Computed values

HSE06@PBE run on trigonal AlGaInAs3 (P3m1), (11-20) slab, 8.1 Å thick film finished: theoretical Eg (direct) = 2.011 eV
HSE06@PBE run on CsNa2BO3 (Pmmn) finished: theoretical Eg (direct) = 5.055 eV
DFT (PBEsol) run on orthorhombic Zr2N2O (Pnma), (0 0 1) slab, 12.6 Å thick film finished: theoretical Eg (direct) = 1.210 eV
DFT (PBEsol) run on monoclinic ordered In0.25Ga0.75As (Cm), (0 1 0) slab, 8.3 Å thick film finished: theoretical Eg (direct) = 1.327 eV [measured: In0.25Ga0.75As (alloy, F-43m): band gap 1.18 eV (film, strained on GaAs, optical measurement)]
r2SCAN meta-GGA run on CsCl-type CsI (Pm-3m), (110) surface, 12.7 Å film finished: theoretical Eg (direct) = 4.213 eV [measured: bulk CsI (CsCl type, Pm-3m): band gap 6.1 eV (mostly low-temperature values)]
HSE06@PBE run on zinc-blende InP, (1 1 0) slab, 12.5 Å thick film finished: theoretical Eg (direct) = 1.752 eV [measured: bulk InP (cubic (-43m), F-43m): band gap 1.35 eV]
DFT (PBEsol) run on orthorhombic PbSe (Cmcm), two-dimensional structure, 2-layer finished: theoretical Eg (direct) = 0.996 eV [measured: bulk PbSe (rocksalt, Fm-3m): smallest direct gap 0.29 eV (300 K, direct)]
vdW-DF run on InGaS2 (R3m), sheet, 3 layers finished: theoretical Eg (direct) = 1.325 eV